Calculated properties

crystal & symmetry & theory & remark & E_mix (ref. YSc₂N₃ and YIn₂N₃, both Cmcm) [meV atom⁻¹] \\
\hline
YScInN3 & Amm2 & DFT-PBE & - & 25.34 \\
Y2ScIn3N6 & Pm & B3LYP & doubtful: it includes the strain energy of another functional's geometry & 12.21 \\